Computed values

crystal  system  theory  remark  net Pt growth per cycle (100 °C) [atoms/nm²]
thermal ALD of Pt on Pt(111) from Pt(CH2CHCH2)2, then NH3  doses: 10 Pa for 2 s then 100 Pa for 10 s, with 5 s purges  a mean-field microkinetic model on RPBE//rev-vdW-DF2 (worse than guessing on published processes)  this model missed its lab check; the precursor already loosens a ligand as it lands; the model has no sink for the precursor's carbon, so any that stays limits growth; no growth of Pt, with solid C favoured; that may be false, as this functional puts deposition too far uphill  0.00